Within HSE06, CuF3 in C2/m is found to have a theoretical energy band gap of 3.82 eV.